Computed values

PBEsol predicts that an As dopant on a P site (AsP) in Ga3AlP4 (space group P-42m) ((001)-oriented, in-plane biaxial strain of +2.4%, 1 of 16 sites doped) has an energy of substitution of 0.2 eV. r²SCAN+D3(BJ)-ATM+SOC predicts that an I dopant on a Te site (ITe) in GaInSeTe (space group R3m) (substituted fraction x = 1/7) (remark: doubtful: it includes the strain energy of another functional's geometry) has an energy of substitution of 1.1 eV. PET-MAD-S 1.6 (machine-learned potential) gives a Te dopant on a Sb site (TeSb) in Al2Ga4As5Sb (space group Pm) (substituted fraction x = 1/4) an energy of substitution of -0.6 eV. PET-OMat-S (machine-learned potential) gives a Ge dopant on a Si site (GeSi) in β-Y2Si2O7 (substituted fraction x = 1/6) an energy of substitution of 3.6 eV.